DFT-HSE06 gives LuKO₂ in P6₃/mmc (shear strain of +4.5% between the [1-100] and [11-20] directions) (remark: without LO-TO splitting) a highest-frequency Γ mode without LO–TO splitting of 510 cm-1. DFT-HSE06 predicts that indium oxide in C2/m (-3% axial strain in the [100] direction) has a calculated lowest direct bandgap of 2.274 eV, a ΔE vs. the undeformed cell of 3.246 meV per atom and an axial stress under uniaxial loading (tensile positive) of -2.740 GPa. In the lab, unstrained In2O3 (Ia-3) shows a band gap of 2.7 eV.